ordered HgAl1.5In0.5Te4 [C2]
functional: PBEsol
average volume per atom: 32.4 Å³/atom